{"formula": "WMoO6", "sg": "Amm2", "xc": "HSE06@PBE", "computed energy band gap [eV]": 1.81}